TlMo3Te3 (P6_3/m, No. 176) by GGA-PBEsol -> magnetic moment 0.00 μ_B/atom
La2Ir3Al (R-3m, No. 166) by r²SCAN -> magnetic moment 0.00 μ_B/atom
Ta2NbSe2S4 (Cmcm, No. 63) by vdW-DF3-opt2 -> magnetic moment 0.00 μ_B/atom
ZrSnO4 (Cmmm) by r²SCAN -> magnetic moment 0.00 μ_B/atom